Within PBEsol, a chalcopyrite copper aluminum selenide(110) slab [No. 122] (7.9 Å slab) is found to have an ionization potential of 5.38 eV.
Measurements on ZrO2 (tetragonal, P42/nmc) find a smallest direct gap of 5.87 eV (film, nanostructure, 5 nm layers in Al2O3 nanolaminate, Al2O3 absorption subtracted, optical transmission and reflection). Within PBE0@PBE, the (100) face of zirconium(IV) oxide (ZrO₂) [No. 137] (10.8 Å slab) is found to have a calculated smallest direct gap of 6.183 eV.